Compound; Symmetry; Case; Theory; Remark; Result; lab value
o-Mo₉Se₁₁; -; -; r²SCAN; the magnetic order is undecided; magnetic moment 0.00 μB/atom; -
Cd₈CoTe₃₂Zn₂₃; P-42m; -; GGA-PBEsol; -; formation energy -0.36 eV/atom; -
Au₂Ga₃Y₃; Cmcm; -; r²SCAN; -; calculated band gap 0.00 eV; -
GaLaOS₂; Pbcm; -; r²SCAN; -; bulk modulus 85 GPa; -
Ni7Si3; C2/m; interstitial F; r²SCAN; -; "volume that one added F atom takes up 15.3 Å³; change of the cell's net moment with one F atom added 0.00 μB"; -
Al₈Cr₄Dy; I4/mmm; -; r²SCAN; -; "density 4.63 g/cm³; energy above competing phases -3 meV/atom; states at Fermi level 0.28 per eV per atom"; -
Ge₂Nb₃; P4/mbm; -; r²SCAN; -; formation energy -0.49 eV/atom; -
CaY2O4; Fd-3m; O vacancy; the study of a defect in DD-RSH-CAM (with r2SCAN's lattice and size correction); -; "defect's donor level by DD-RSH-CAM, below the conduction-band bottom 2.07 eV; defect's deepest level by DD-RSH-CAM, from the nearer band edge 3.30 eV"; -
ordered Mg₀.₂₅Zn₀.₇₅Te; I-42m; -; r2SCAN+rVV10; -; "elongation of the equilibrium shape 1; flatness of the equilibrium shape 1.02; share of the equilibrium shape on its main form of face 64 %; mean surface energy of the equilibrium shape 0.44 J/m²; formation energy of a 5 nm particle -0.538 eV per atom; sphericity of the equilibrium shape 0.91"; -
LiO₅SiTa; P2₁/c; -; r²SCAN; -; bulk modulus 135 GPa; -
CNTa₄; C2/m; -; r²SCAN; -; volume 13.6 Å³/atom; -
chalcopyrite copper gallium telluride; I-42d; compare: mixture; DFT-LDA; -; "volume in LDA 25.91 Å³ per atom; formation energy in LDA -0.227 eV per atom"; formation enthalpy -168.2 kJ/mol
CaHg₈O₁₆Zn₇; C2/m; -; r2SCANh; -; volume 13.8 Å³/atom; -
Cr₃Mg₂O₈; P6₃mc; -; r2SCAN+U; -; magnetic moment 0.46 μB/atom; -
B₃ReU; P6₃/mmc; (10-13) facet; r²SCAN; -; work function 3.79 eV; -
Ag₂HfO₆Te; R3; N substituting for O; the study of a defect in HSE06 (with r2SCAN's lattice and size correction); -; "defect's donor level by HSE06, below the conduction-band bottom 1.95 eV; defect's acceptor level by HSE06, above the valence-band top 1.42 eV; defect's deepest level by HSE06, from the nearer band edge 1.05 eV"; -
Se₄V₅; C2/m; -; r²SCAN; -; formation energy -0.88 eV/atom; -
GaLaPd; Pnma; (100) facet; r²SCAN; -; work function 2.45 eV; -
triiron aluminide (Fe₃Al); Fm-3m; (110) facet; BEEF-vdW, on RPBE's structures; -; "adsorption energy of O by BEEF-vdW -1.05 eV; adsorption energy of N by BEEF-vdW -0.93 eV; adsorption energy of N less that of O by BEEF-vdW 0.12 eV"; -
Ta3GaC2; P63/mmc; (10-10) surface; the study of adsorption in HSE06+D4 (starting from r2SCAN's structures); -; "adsorption energy of H by HSE06+D4 -0.26 eV; adsorption energy of N by HSE06+D4 -1.39 eV; adsorption energy of H less that of N by HSE06+D4 1.13 eV"; -
MgNi2O3(O2); Cmcm; -; r²SCAN; -; volume 12.8 Å³/atom; -
Co₁₇FeNd₂Si₈; Fmmm; -; r²SCAN; -; bulk modulus 192 GPa; -
Hg7Zn24SiSe32; Cm; -; HSEsol; -; "calculated band gap with spin-orbit coupling 0.79 eV; density 6.05 g/cm³; energy above competing phases 45 meV/atom"; -
La2Mn2Si2N; C2/m; elements: La and Mn; r²SCAN; -; energy of the cheapest swap of La and Mn 4.30 eV; -
GaNbTi; P6₃/mmc; (11-20) facet; RPBE; -; adsorption energy of Cl by RPBE -2.35 eV; -
F₆NaZn₂; P-31m; -; r²SCAN; -; "density 3.90 g/cm³; energy above competing phases 23 meV/atom; cohesive energy 3.42 eV/atom"; -
CaNi2Si2; I4/mmm; -; r²SCAN; -; "root-mean-square Fermi velocity 5.67 10⁵ m/s; plasma frequency along a 5.48 eV; plasma frequency along b 5.48 eV; plasma frequency along c 5.42 eV"; -
SnPO3F; P21/c; -; r2SCAN+rVV10; -; "density 4.14 g/cm³; energy above competing phases -26 meV/atom; cohesive energy 5.02 eV/atom"; -
BiGaGe₂; I-42d; (100) facet; r2SCAN+rVV10; -; surface energy 0.73 J/m2; -
Ba₂NbO₄; I4/mmm; -; r²SCAN; -; "mean surface energy of the equilibrium shape 0.71 J/m²; share of the equilibrium shape on its main form of face 43 %; flatness of the equilibrium shape 1.59; elongation of the equilibrium shape 1; sphericity of the equilibrium shape 0.85; formation energy of a 5 nm particle -2.921 eV per atom"; -
STaTe; P2₁/m; -; r2SCAN+rVV10; -; exfoliation energy 24.3 meV/Å²; -
InSbSe; Pbam; -; r2SCAN+rVV10; -; formation energy -0.45 eV/atom; -